Computed values

1. BaCeI4 in C2/c, monoclinic: r2SCAN density of states within about 0.4 eV of the Fermi level 0.423 states/eV per atom, spin polarisation near the Fermi level 74.34 %, largest spin moment on one atom 1.619 μB
2. HfCu4Zn in F-43m, cubic, substitutional Ti impurity at the Hf site (TiHf), 1/4 substitution: r2SCAN+SOC density of states within about 0.4 eV of the Fermi level 0.327 states/eV per atom